| crystal | space group | case | theory | remark | result |
|---|---|---|---|---|---|
| NaBa(CO3)F | P-6m2 | - | r²SCAN, of the electrons alone, at long wavelengths | - | refractive index 1.584; birefringence 0.089 |
| Ga1 Pt2 Ti1 | I4/mmm | - | r²SCAN | - | volume 15.0 Å³ per atom |
| Ca(SCN)2 | Immm | - | r²SCAN | - | formation energy -0.46 eV per atom |
| Bi1 Cl3 F2 Rb2 | Pm | - | r²SCAN+rVV10 | - | density 4.28 g/cm³; cohesive energy 3.46 eV/atom |
| BaTaS3 | P63/mmc | - | r²SCAN | - | width of the clear window above the lowest plasmon 0.83 eV; width of the hyperbolic range of photon energy 0.45 eV; chroma C* 6; lightness L* 61; redness a* -5; yellowness b* -2 |
| Ir1 Zr2 | I4/mcm | - | r²SCAN+rVV10, for the best-conducting or the mean polarisation | above a zero of ε1 at 0.45 eV that is too damped to count | energy of the lowest plasmon for the best-conducting or the mean polarisation 15.65 eV |
| NaCl-type NdSe | - | - | r²SCAN+rVV10 | 4f moments left out | magnetic moment 0.00 μB per atom |
| NiGeSe | Pmn21 | - | r²SCAN | - | formation energy -0.31 eV per atom |
| Li2 Sn3 | P4/mmm | - | r²SCAN | - | density 5.58 g/cm³; energy above competing phases 20 meV/atom; cohesive energy 2.83 eV/atom; states at Fermi level 0.35 per eV per atom |
| 1T-Sc2CCl2 | - | - | r²SCAN+D4 | - | volume 18.2 Å³ per atom |
| O2 Pt1 | Fd-3m | temperature: 300 | Boltzmann equation in PET-MAD (on a structure that the potential relaxed and DFT didn't) | - | mean lattice thermal conductivity at 300 K by the Boltzmann equation in a learned potential 80.30 W/(m K); lattice thermal conductivity in its best direction at 300 K by the Boltzmann equation in a learned potential 80.30 W/(m K); lattice thermal conductivity in its worst direction at 300 K by the Boltzmann equation in a learned potential 80.3 W/(m K); ratio of the best direction's lattice thermal conductivity to the worst's at 300 K by the Boltzmann equation in a learned potential 1.00; mean lattice thermal conductivity with one isotope of each element at 300 K by the Boltzmann equation in a learned potential 83.40 W/(m K); mean width of the phonons, as a share of their frequency, at 300 K by the Boltzmann equation in a learned potential 0.2 % |
| Ag1 O2 Ra1 | P4/mmm | double counting: following, kelvin: 600 | PBEsol+DMFT at 600 K | - | magnetic ions' share of the states at the poorer edge of the gap by DMFT, taken as 0 if there is no gap or a wide band sets it 0.0 % |
| Au2 Bi1 Tl1 | P-6m2 | - | PBE | - | formation energy -0.04 eV per atom |
| Ca3 Pb1 | Pm-3m | - | r²SCAN | - | density 4.25 g/cm³; energy above competing phases 53 meV/atom; cohesive energy 2.75 eV/atom; states at Fermi level 0.07 per eV per atom |
| Hg1 Li1 Mg1 | P6_3/mmc | - | r²SCAN, from the optical spectrum | - | plasma energy of the free electrons 7.14 eV |
| Br6 In2 Zr1 | Fm-3m | - | r²SCAN+rVV10 with independent particles and r²SCAN+rVV10's gap | - | electronic permittivity by independent particles 5.34; Abbe number 7.8; spread of the onset of absorption between polarisations 0.00 eV |